Computed values

Pnma Sn2S3(001) on C2/c CaAl4O7(100) was studied in r²SCAN+rVV10, where its work of separation (WoS) equals 0.48 J/m^2, its shortest distance across the interface equals 2.09 Å and its interface dipole barrier equals 1.90 eV.